intermetallic IrNi₈ (space group I4/mmm)
functional: r²SCAN
DOS within ~0.2 eV of E_F: 1.106 states/eV per atom
spin polarization near the Fermi level: -70.01 %
G_VRH: 110.0 GPa
Hill-averaged Young's modulus: 284.6 GPa
elastic stiffness coefficient c11: 408.9 GPa
elastic stiffness coefficient c12: 101.9 GPa

Sn₂PSe₂ (space group R3̄m)
functional: MS0
DOS within ~0.2 eV of E_F: 0.221 states/eV per atom